DFT results

Formula  System  Theory  Remark  Result
As-for-Si substitution at the Si-terminated CoSi2(111)/Ta-terminated TaN(0001) (WC-type) CSL interface  substitution at the most open Si site, coverage one solute per 0.86 nm², 7 and 12 surface cells matched, relative rotation 10.9°, TaN strained -2.2% and -2.2%  r²SCAN  not checked against measurements; an idealized interface, with no sites tried inside the TaN  ΔE_seg from a substitutional site in bulk CoSi2 (negative = attractive) -0.41 eV
Sb substituting for Si at the Σ9 (221)[1-10] symmetric tilt grain boundary in fluorite CoSi2  replacing silicon 3.6 Å from the grain-boundary plane, one solute atom for every 1.27 nm²  r²SCAN  not checked against measurements  ΔE_seg from a substitutional site in bulk CoSi2 (negative = attractive) 0.23 eV
substitution of Si by As at the coincidence interface formed by the Si-terminated (111) surface of CoSi2 and the (0001) surface of Ru  Γ = 1/0.86 atoms/nm², 7:13 interface supercell, twisted by 5.2°, Ru lattice strained 2% and 2%  r²SCAN  not checked against measurements; an idealized interface, with no sites tried inside the Ru  solute binding energy at the most stable site relative to a substitutional site in bulk CoSi2, negative if bound -0.24 eV
P substituting for Co at the coincidence interface of Si-terminated CoSi2(111) with β-Si3N4(0001)  one solute atom per 0.49 nm², matched at 4:1 surface cells, rotated by 0°, Si3N4 strained by -1.2% and -1.2%  r²SCAN  not checked against measurements; an idealized interface, with no sites tried inside the Si3N4  solute binding energy at the most stable site relative to a substitutional site in bulk CoSi2, negative if bound -0.77 eV
Al_Si at the CoSi2(111)/3C-SiC(111) coincidence interface with Si termination on both sides  substituting for Si 1.0 Å from the interface plane, one solute atom per 1.10 nm², matched at 9:13 surface cells, rotated by 13.9°, SiC strained by 1.5% and 1.5%  r²SCAN  not checked against measurements; an idealized interface, with no sites tried inside the SiC  ΔE_seg from a substitutional site in bulk CoSi2 (negative = attractive) 0.36 eV
Cl substituting for Co at the coincidence interface of Si-terminated CoSi2(111) with N-terminated wurtzite AlN(000-1)  areal solute density 1/1.10 nm⁻², commensurate 9:13 surface cells, θ = 13.9°, ε(AlN) = 0.7%, 0.7%  GGA-PBEsol  not checked against measurements; an idealized interface, with no sites tried inside the AlN  solute binding energy at the most stable site relative to a substitutional site in bulk CoSi2, negative if bound -1.47 eV